PrNi4B (P6/mmm) | r²SCAN | density: 8.38 g/cm^3 | energy above the convex hull of competing phases: -8 meV per atom | Fermi-level density of states: 0.38 per eV per atom